Computed values

Calculations on RhPdP3Se [Pc] with r2SCAN yield a density of 6.52 g cm⁻³ and an energy of cohesion of 4.29 eV per atom.